Compound & Symmetry & System & Functional & γ$_{surf}$ [J/m2] \\
\hline
VSnO4 & Cmmm & (100) surface, 6.5 Å film & PET-OMat-S (machine-learned potential) & 0.77 \\